DFT results

- cleavage of the Si–N bond of the silicon nitride cluster model Si(NH2)3-NHSiF3 by HF in aqueous solution, 1 M etchant, 3 more waters treated explicitly, associative channel: ωB97M-V/SMD//B3LYP-D4 (remark: this method missed its lab check; in ωB97M-V/SMD it lies below a neighboring minimum, so is no barrier from that side) ΔG(separated reactants → TS2) at 25 °C with 2 H transfers in TS2 -14.7 kJ/mol